DFT results

* Cs4Ag2Te3 (Cmcm, orthorhombic): hybrid DFT (HSE06) calculated smallest direct band-gap energy E_g,dir 2.23 eV